Calculated properties

tetragonal LaPt2As2 in I4/mmm
functional: PET-OMAD-S (machine-learned potential)
lowest optical phonon at the zone centre (negative if imaginary): 52.83 cm⁻¹

rhombohedral CdHgBe5S7 in R3m
functional: PET-OMAD-S+D3(BJ) (machine-learned potential)
lowest optical phonon at the zone centre (negative if imaginary): 23.57 cm⁻¹